{"formula": "AgNCO", "sg": "Cm", "xc": "PBEsol+D3(BJ)", "energy relative to the Cmcm ordering [meV/atom]": 10.15}
{"formula": "tetragonal Pb5Sr3O8", "sg": "No. 107", "xc": "HSE06", "strong-absorption onset (α = 10 μm⁻¹) [eV]": 3.167, "reflectance at 589 nm [%]": 18.37, "refractive index at a wavelength of 589 nm": 2.500, "extinction coefficient at 589 nm": 0.000, "refractive index at a wavelength of 193 nm": 1.998, "extinction coefficient at 193 nm": 1.574}
{"formula": "rhombohedral MnAg2SeO6", "sg": "No. 146", "case": "FM configuration", "xc": "PBEsol+U", "magnetization M [Bohr magnetons per atom]": 0.30}
{"formula": "tetragonal Ir3Mn", "sg": "No. 139", "case": "collinear up-up-down state", "xc": "LDA", "magnetization M [Bohr magnetons per atom]": 0.11}
{"formula": "Pb3Zn2Te5", "sg": "R-3m", "xc": "PET-MAD-S 1.6 (machine-learned potential)", "Voigt–Reuss–Hill shear modulus [GPa]": 14.27, "E_VRH [GPa]": 38.68, "elastic stiffness constant C11 [GPa]": 58.10, "elastic stiffness constant C12 [GPa]": 41.25, "elastic stiffness constant C13 [GPa]": 31.87, "elastic stiffness constant C33 [GPa]": 74.86}
{"formula": "trigonal PtSn2Se6", "sg": "No. 164", "xc": "M06-2X", "calculated direct band gap [eV]": 3.679}
{"formula": "MgHgZn3Se5", "sg": "Imm2", "xc": "rSCAN", "calculated Eg [eV]": 1.19}
{"formula": "rhombohedral Ni4EuSb2", "sg": "No. 166", "xc": "r2SCAN", "magnetization M [Bohr magnetons per atom]": 1.01}
{"formula": "C5H7N11O6", "sg": "P-1", "case": "at 2 GPa", "xc": "r²SCAN+D3(BJ)", "d_max from O to its first coordination shell [angstrom]": 1.260, "ΔV/V0 [%]": -8.889}
{"formula": "ZrOsCoGa", "sg": "F-43m", "xc": "optPBE-vdW", "remark": "without LO-TO splitting", "top zone-centre optical mode [1/cm]": 217}
{"formula": "tetragonal AuLa2LiO2Te2", "sg": "No. 115", "xc": "TM", "calculated Eg [eV]": 1.50}
{"formula": "monoclinic MnPt3Fe4", "sg": "No. 12", "xc": "HSE06", "D(E) averaged from about 0.2 eV below to about 0.2 eV above EF [states/eV per atom]": 0.427, "spin polarization near the Fermi level [%]": -52.13, "maximum atom-resolved spin moment [Bohr magnetons]": 3.918}
{"formula": "monoclinic Co3ZrGe4", "sg": "No. 6", "xc": "PBEsol", "V/N [Å^3/atom]": 14.2}
{"formula": "tetragonal Rb2CsPO4", "sg": "No. 121", "xc": "MACE-MPA-0 (machine-learned potential)", "E_f [eV per atom]": -2.24}
{"formula": "trigonal Fe5Si", "sg": "No. 164", "case": "(0001) in-plane biaxial strain of +1%", "xc": "WC", "V/N [Å^3/atom]": 10.9}
{"formula": "trigonal ZrHf3S2Se6", "sg": "No. 156", "xc": "r²SCAN+D3(BJ)", "V/N [Å^3/atom]": 24.5}
{"formula": "cubic BiSnCaBaO6", "sg": "No. 216", "case": "pressure: 6 GPa", "xc": "r2SCAN", "V/N [Å^3/atom]": 14.4}
{"formula": "hexagonal FeTaAs", "sg": "No. 189", "xc": "HSE06", "remark": "doubtful: it relaxed to a cell whose proportions differ from the given one's by over 8%; without LO-TO splitting", "top zone-centre optical mode [1/cm]": 298}
{"formula": "L12 GaFe3", "case": "FM configuration", "xc": "PBEsol+SOC", "magnetization M [Bohr magnetons per atom]": 1.71}
{"formula": "monoclinic PdPtSi2", "sg": "No. 11", "case": "(100) in-plane biaxial strain of -3%", "xc": "optB88-vdW", "V/N [Å^3/atom]": 15.1}
{"formula": "Ge2S3Se", "case": "sheet", "xc": "r²SCAN-L", "calculated direct band gap [eV]": 0.571}
{"formula": "monoclinic HgCu2SiSeS2Te", "sg": "No. 8", "case": "+3% uniaxial deformation along [001], cell otherwise fixed", "xc": "r2SCAN", "remark": "doubtful", "CBM effective mass [m₀]": 0.14}
{"formula": "orthorhombic Al7Ti2", "sg": "No. 69", "xc": "PBEsol", "ΘD (elastic) [K]": 538.0}
{"formula": "monoclinic Cd3MgSr2", "sg": "No. 8", "xc": "PET-OMat-S (machine-learned potential)", "Voigt–Reuss–Hill shear modulus [GPa]": 10.94, "E_VRH [GPa]": 28.92, "polycrystalline Poisson's ratio ν (Hill average)": 0.322, "polycrystalline longitudinal sound velocity [km/s]": 2.921, "transverse wave speed cT in a polycrystalline solid [km/s]": 1.497, "ΘD (elastic) [K]": 159.9}
{"formula": "cubic Al3Ti", "case": "under uniaxial strain of -1% in the [110] direction", "xc": "r2SCAN", "remark": "without LO-TO splitting", "top zone-centre optical mode [1/cm]": 369}
{"formula": "tetragonal ZnCoTi6", "sg": "No. 139", "xc": "HSE06", "remark": "doubtful: it includes the strain energy of another functional's geometry", "E_f [eV per atom]": -0.13}
{"formula": "Ru3RhCo6", "sg": "P3m1", "case": "+1.5% uniaxial strain along [1-100]", "xc": "r2SCAN", "spin polarization near the Fermi level [%]": -18.36, "maximum atom-resolved spin moment [Bohr magnetons]": 2.026}
{"formula": "Sb8SeS5Te6", "sg": "Pm", "xc": "r²SCAN+D4", "calculated direct band gap [eV]": 0.251}
{"formula": "MgGeAs2", "sg": "I-42d", "xc": "LDA", "calculated direct band gap [eV]": 0.601}
{"formula": "HfPd3Si5", "sg": "Imm2", "xc": "r2SCAN", "calculated Eg [eV]": 0.00}
{"formula": "monoclinic CsHAs2MoO9", "sg": "No. 14", "xc": "mBEEF", "remark": "doubtful", "CBM effective mass [m₀]": 3.15}
{"formula": "hexagonal FeTa6P2", "sg": "No. 189", "xc": "r2SCAN", "a [angstrom]": 6.896, "lattice parameter c [angstrom]": 3.409, "volumetric mass density [g/cm^3]": 14.24, "avg. NN distance rNN [angstrom]": 2.560, "d_min(Fe–first shell) [angstrom]": 2.436, "d_max from Fe to its first coordination shell [angstrom]": 2.436}